Calculated properties

We ran r²SCAN on Na$_2$Ni$_3$Mn$_2$Sn$_2$O$_{10}$ in P$\bar{1}$, no. 2 and found that its shear modulus is 71 GPa and its Young's modulus is 180 GPa. We ran r²SCAN on Cs$_8$CrO$_5$(N$_3$)$_3$F in C2, no. 5 and found that its shear modulus is 3 GPa and its Young's modulus is 9 GPa.